Simulation summary

According to r2SCAN+rVV10, one Ne atom in amorphous ZrSiO4 (at one cell's lowest site, centred 2.52 Å from the nearest atom of the undisturbed glass, closest contact Ne to O 2.59 Å, at rest) (remark: a learned potential made the glass) has a q_Bader(Ne) of -0.03 e, a displacement of the most displaced atom of the amorphous host of 0.07 Å and a glass deformation energy E_def of 0.01 eV.

At the r2SCAN+rVV10 level, polar orthorhombic (Pca21) ZrO2 with Sc on 6.25% of the cation sites and Cl on 3.12% of the anion sites (stress-free, one quasi-random Zr30Sc2O62Cl2 cell) shows an average Born effective charge of Sc of 3.94 e, an average Born effective charge of Zr of 5.36 e, an average Born effective charge of O of -2.68 e and an average Born effective charge of Cl of -1.18 e.

According to r2SCAN ΔSCF on r2SCAN+rVV10 geometries, a surface Si atom (bonded to 3 O, and to C of the adsorbate; 1.4 Å below the adsorbate-free surface's top heavy atom) beside reacted CF2 (turned into CF3 (with F from the slab, on Si)) on α-cristobalite SiO2(101) with 4.9 F per nm² (coverage 0.61 per nm²) (remark: its lab check passed, but had no case like this; other products may be lower) has a Si 2p3/2 BE (vs. E_vac of the adsorbate-free surface, one-point calibration to experiment) of 109.39 eV, a Si 2p3/2 CLS relative to the substrate component of -0.39 eV, a ΔBE_initial(Si 2p3/2) vs. substrate peak of -0.27 eV and a final-state (screening) contribution to the Si 2p3/2 binding energy shift from the substrate line of -0.12 eV.

At the DD-r2SCAN level, Hf-site Ag in HfZrO4 (#7) (μ_tot(q = -2) = 1 μB, μ_tot(q = -3) = 0 μB) (remark: the host also self-traps holes; such values missed their lab check) shows a vertical emission energy for radiative capture of a hole by the defect in charge state -3 of 2.09 eV and a vertical excitation energy from the VBM to the defect level, initial charge state -2 of 4.28 eV.